First-principles data

Cr2Nb2V2Ti in C2/m by r2SCAN => formation energy 0.13 eV/atom
WMo3P6SbAs in Cm by LDA (remark: doubtful: it includes the strain energy of another functional's geometry) => formation energy -0.44 eV/atom
SnSi6Ge5 in P1 by mBEEF (remark: doubtful: it includes the strain energy of another functional's geometry) => formation energy 0.27 eV/atom
Zn2Ca2SO3 in Pmm2 by r2SCAN+rVV10 (remark: doubtful: it includes the strain energy of another functional's geometry) => formation energy -2.03 eV/atom
Cu3Ni7 in C2/m by LDA (remark: doubtful: it includes the strain energy of another functional's geometry) => formation energy 0.06 eV/atom
Cr3K2CsTe6 in C2/m by r2SCAN => formation energy -0.79 eV/atom
RhCrTi2 in P4/mmm by r2SCAN => formation energy -0.44 eV/atom
RuBa3N3 in P6_3/m by PBEsol => formation energy -0.57 eV/atom